Simulation summary

BeZn3Se2S2 (Cmm2) was studied in r2SCAN, where its theoretical bandgap equals 2.70 eV.
Within HISS, a (101) surface slab of W₂Cr (approximately 12 Å thick, {310} in cubic notation, with molybdenum replacing the outermost tungsten) is found to have a density of states within about 0.2 eV of the Fermi energy of 0.435 states/eV per atom.
Within LDA, orthorhombic NbRuP (Pnma, no. 62) (remark: doubtful: it includes the strain energy of another functional's geometry) is found to have a formation energy per atom of -0.92 eV/atom.
Within HSE06, orthorhombic CdNiF₄ (100) (Cmmm, no. 65) (10.4 Å thick film) is found to have a γ_surf of 0.60 J/m^2.
A Hg_Ga center in tetragonal Ti₃Pt₂Ga (P4/mmm, no. 123) (substitution level 1/4) was studied in vdW-DF2, where its density of states within about 0.4 eV of the Fermi energy equals 1.017 states/eV per atom.
Within PBEsol+DMFT, Zr2FeSi2 (C2/m) is found to have a largest persistent d-electron local moment in the paramagnet of 0.273 Bohr magnetons, a maximum equal-time d-shell moment of 1.722 Bohr magnetons and an effective mass enhancement of 1.208.
A neutral I vacancy (next to 2 K, 3 Rb and 1 Tl) in Rb2KTlI4 (P2/m) (32-atom cell) was studied in r2SCAN, where its net μ_spin per cell equals 1 Bohr magnetons and its maximum local spin moment equals 0.242 Bohr magnetons.
A neutral Al_Ni center in orthorhombic Pt₃Ni₂CuAl₆ (Cmmm, no. 65) (24-atom host supercell) was studied in AM05, where its density of states within about 0.4 eV of the Fermi energy equals 0.288 states/eV per atom.
Within HSE06, hexagonal TaW₂MoP₄ (P6̄m2, no. 187) is found to have a density of states within about 0.4 eV of the Fermi energy of 0.319 states/eV per atom.
An Au_Ni center (site 3 of 3) in rhombohedral PtNi₃O₆ (R3, no. 146) (substitution level 1/12) was studied in AK13, where its theoretical E_LUMO − E_HOMO equals 0.000 eV.
Within HSE06, tetragonal Pd₄NiIn₅ (110) (P4/mmm, no. 123) (9.1 Å thick film) is found to have a theoretical bandgap of 0.00 eV.
Within OFR2, tetragonal Ag₂Zn₅Al (I4/mmm, no. 139) is found to have a density of states within about 0.4 eV of the Fermi energy of 0.293 states/eV per atom.